We ran r2SCAN with HSE06 band edges on a Ga atom occupying a Be lattice site (Ga(Be)) in hexagonal La3BeAlS7 (P6_3, #173) and found that its ε(+/0) − E_v is 2.96 eV and its E_c − ε(+/0) is 0.05 eV. When the (001) surface of LuB2C2 (P4/mbm) (ending in half a plane of Lu over B2C2) is calculated with r²SCAN, the mean in-plane tensile surface stress is 1.3 N/m. When the O vacancy (V(O)) in monoclinic ordered Hf0.5Ti0.5O2 (P2/c, #13) (on the 4g position, fractional coordinates 0.24, 0.08, 0.59) is calculated with r2SCAN with HSE06 band edges (remark: further charges may be stable), the unpaired electron count at charge +2 is 0.00, the unpaired electron count at charge +1 is 1 and the unpaired electron count at charge 0 is 0.00. When FeTa2Se5 (Cmcm) is calculated with r2SCAN+rVV10, the distance of closest approach between atoms of different layers is 3.66 Å. When a neutral Se vacancy in rock-salt GeSe (Fm-3m) (Se-rich) is calculated with r²SCAN (remark: Another defect let the crystal relax to a form that is 14 meV per atom lower, so the crystal is unstable at 0 K, and these numbers are for the undistorted form), the unrelaxed E_form is 2.50 eV and the change in total magnetic moment is 0.0 μ_B. When a Mg–N defect pair (Mg(Zr)–N(O)) in m-zirconia is calculated with r²SCAN, the metastable ε(4+/3+) − E_v is -0.57 eV, the metastable ε(0/−) − E_v is 1.81 eV, the metastable ε(−/2−) − E_v is 1.78 eV and the metastable ε(2−/3−) − E_v is 1.69 eV. When orthorhombic LaPd (Cmcm, #63) is calculated with r²SCAN, the E_form is -0.84 eV per atom. In experiments on it, the formation enthalpy is -150 kJ/mol (298 K, high temperature calorimetry). When the trigonal CaZn2F6 (11-20) surface (P-31m, #162) (terminated by 2 F over F, from the bulk band edges) is calculated with HSE, the ionisation energy is 10.04 eV. When a Ti atom occupying a Si lattice site (Ti(Si)) in 10H-silicon carbide (P3m1, #156) (Wyckoff position 1c at (2/3, 1/3, 0.9), chemical potential limit giving the lowest defect formation energy) is calculated with r2SCAN with HSE06 band edges, the defect formation energy at the valence band maximum (q = 0) is 2.24 eV, the defect formation energy at the valence band maximum (q = -1) is 5.39 eV and the defect formation energy at the valence band maximum (q = -2) is 8.77 eV. When the (100) surface of V3Al (Pm-3n) (ending in half a plane of V over V2Al) is calculated with r²SCAN, the E_vac − E_F is 3.95 eV. We ran r2SCAN+rVV10 with HSE06 band edges on a Ca-on-Sr antisite (Ca(Sr)) in tetragonal ordered Sr0.5Ca0.5Se (P4/nmm, #129) (at the allowed chemical potentials that minimize its formation energy) and found that its defect formation energy at the valence band maximum (q = 0) is -0.02 eV. When tetragonal nickel niobate (P4_2/mnm, #136) is calculated with r2SCAN+U, the NN Nb–O separation is 1.97 Å and the NN Ni–O separation is 2.07 Å. We ran HSE on a F–N defect pair (F(O)–N(O)) in zinc oxide (remark: F_O–N_O(+5) has rearranged away from the named sites; F_O–N_O(+5) may not be converged; the host may rearrange around N_O(+3)) and found that its binding energy E_b (isolated defects minus complex) for Fermi energy at the valence band edge is -1.31 eV. We ran r²SCAN on a Be–Li defect pair (Be(Ga)–Li(Ga)) in gallium nitride and found that its metastable ε(−/2−) − E_v is 0.55 eV. When the tetragonal Ta3PdCu (001) surface (I4mm, #107) (terminated by Cu over Ta) is calculated with r²SCAN, the E_vac − E_F is 4.74 eV. When the (110) surface of Hf5Si4 (P41212) (ending in Hf5Si4 over 2 Si) is calculated with r²SCAN, the mean in-plane tensile surface stress is 1.4 N/m.